Computed values

hexagonal TiReS$_{2}$Te$_{2}$ [#187]
functional: PBE+D3(BJ)
density of states N(E) averaged over approximately E$_{F}$ ± 0.2 eV: 0.704 states/eV per atom
spin polarization near the Fermi level: 25.67 %
highest spin moment of any atom: 0.393 Bohr magnetons

hexagonal ordered Sn$_{0.5}$Ge$_{0.5}$ [#194]
functional: WC
remark: doubtful
density of states N(E) averaged over approximately E$_{F}$ ± 0.2 eV: 0.496 states/eV per atom

TiGePTe2, sheet, -2% biaxial strain in its plane
functional: DFT (r2SCAN)
density of states N(E) averaged over approximately E$_{F}$ ± 0.2 eV: 0.417 states/eV per atom

tetragonal ordered Sn$_{0.5}$Ge$_{0.5}$N [#122]
functional: DFT (r2SCAN)
remark: doubtful
density of states N(E) averaged over approximately E$_{F}$ ± 0.2 eV: 0.023 states/eV per atom

orthorhombic Ir-Co compound IrCo$_{5}$ [#38], at 6 GPa
functional: r²SCAN+rVV10
density of states N(E) averaged over approximately E$_{F}$ ± 0.2 eV: 0.815 states/eV per atom
spin polarization near the Fermi level: -48.50 %
highest spin moment of any atom: 1.906 Bohr magnetons

orthorhombic HfZrS$_{3}$O [#38]
functional: DFT (r2SCAN)
density of states N(E) averaged over approximately E$_{F}$ ± 0.2 eV: 0.025 states/eV per atom

tetragonal gadolinium ruthenium germanide GdRu$_{2}$Ge$_{2}$ [#139]
functional: DFT (r2SCAN)
density of states N(E) averaged over approximately E$_{F}$ ± 0.2 eV: 0.509 states/eV per atom
highest spin moment of any atom: 6.831 Bohr magnetons

rhombohedral AgGaSSe [#160], on the lattice of InGaSSe
functional: optB88-vdW
density of states N(E) averaged over approximately E$_{F}$ ± 0.2 eV: 0.925 states/eV per atom
average v$_{F}$: 2.999 10⁵ m/s

molybdenum vanadium sulfide MoVS$_{4}$, 2D sheet, +2% uniaxial strain in its plane, at right angles to a shortest lattice vector, other dimensions held
functional: optB86b-vdW
density of states N(E) averaged over approximately E$_{F}$ ± 0.2 eV: 0.526 states/eV per atom
E(ε) − E(0): 3.976 meV per atom
uniaxial stress (tension positive): 2.244 N/m

orthorhombic Zr-Co-Ag compound Zr$_{2}$CoAg [#38], -1.5% biaxial strain in the (010) plane, other dimensions held
functional: DFT-PBE
density of states N(E) averaged over approximately E$_{F}$ ± 0.2 eV: 0.864 states/eV per atom
average v$_{F}$: 2.197 10⁵ m/s
E(ε) − E(0): 7.793 meV per atom
mean in-plane normal stress in the tension-positive convention: -4.511 GPa

tetragonal cobalt iridium silicide CoIrSi$_{4}$ [#123], on the lattice of CoNiSi4
functional: optB88-vdW
density of states N(E) averaged over approximately E$_{F}$ ± 0.2 eV: 0.342 states/eV per atom

Ba3Al2Si2 [Immm], -1% biaxial strain in the (001) plane
functional: DFT (r2SCAN)
density of states N(E) averaged over approximately E$_{F}$ ± 0.2 eV: 0.427 states/eV per atom
E(ε) − E(0): 1.814 meV per atom
mean in-plane normal stress in the tension-positive convention: -0.828 GPa

orthorhombic iridium germanide IrGe [#62], +1% biaxial strain in the (001) plane
functional: DFT (r2SCAN)
density of states N(E) averaged over approximately E$_{F}$ ± 0.2 eV: 0.520 states/eV per atom
E(ε) − E(0): 2.658 meV per atom
mean in-plane normal stress in the tension-positive convention: 2.856 GPa

hexagonal Gd-Cu-Pb compound GdCuPb [#194]
functional: DFT (r2SCAN)
remark: doubtful
density of states N(E) averaged over approximately E$_{F}$ ± 0.2 eV: 0.288 states/eV per atom
spin polarization near the Fermi level: 10.63 %

Al2SbP [P-6m2]
functional: PBE+D3(BJ)
remark: doubtful
density of states N(E) averaged over approximately E$_{F}$ ± 0.2 eV: 0.373 states/eV per atom

YTe [P-6m2]
functional: DFT-PBE
density of states N(E) averaged over approximately E$_{F}$ ± 0.2 eV: 1.352 states/eV per atom
average v$_{F}$: 2.675 10⁵ m/s

Cr3Si-type Nb$_{3}$Pt, -3% biaxial strain in the (111) plane
functional: DFT-PBEsol
density of states N(E) averaged over approximately E$_{F}$ ± 0.2 eV: 1.088 states/eV per atom
E(ε) − E(0): 28.12 meV per atom
mean in-plane normal stress in the tension-positive convention: -9.123 GPa

cubic cesium rubidium silver fluoride Cs$_{2}$RbAgF$_{6}$ [#225]
functional: WC
density of states N(E) averaged over approximately E$_{F}$ ± 0.2 eV: 0.979 states/eV per atom

orthorhombic Ta-Al compound TaAl [#65], on the lattice of WAl
functional: DFT (LDA)
density of states N(E) averaged over approximately E$_{F}$ ± 0.2 eV: 0.425 states/eV per atom
average v$_{F}$: 6.137 10⁵ m/s

hexagonal molybdenum niobium selenide MoNbSe$_{4}$ [#187], at 4 GPa
functional: LAK
density of states N(E) averaged over approximately E$_{F}$ ± 0.2 eV: 0.428 states/eV per atom

TiNb3N2 [Imm2]
functional: DFT (r2SCAN)
density of states N(E) averaged over approximately E$_{F}$ ± 0.2 eV: 0.664 states/eV per atom

rhombohedral TaHfCN [#160]
functional: DFT-PBEsol
density of states N(E) averaged over approximately E$_{F}$ ± 0.2 eV: 0.290 states/eV per atom
average v$_{F}$: 7.884 10⁵ m/s

titanium nitride (TiN), -0.8% uniaxial strain along [001]
functional: DFT (r2SCAN)
density of states N(E) averaged over approximately E$_{F}$ ± 0.2 eV: 0.394 states/eV per atom
average v$_{F}$: 7.492 10⁵ m/s

CaPd2ZrSn2 [R3m]
functional: DFT-PBE
density of states N(E) averaged over approximately E$_{F}$ ± 0.2 eV: 0.738 states/eV per atom